We ran DFT-r2SCAN on ZrCoSi3 [Cmmm, orthorhombic] and found that its cell parameter a is 3.835 Å, its b-axis lattice constant is 20.44 Å, its c is 3.788 Å, its crystallographic density D_x is 5.243 g/cc, its ⟨d_NN⟩ is 2.311 Å and its shortest nearest-neighbor distance is 2.146 Å. When ordered Mg0.375Zn0.625O [R3m, rhombohedral] is calculated with DFT-r2SCAN, the cell parameter a is 3.224 Å and the c is 62.97 Å.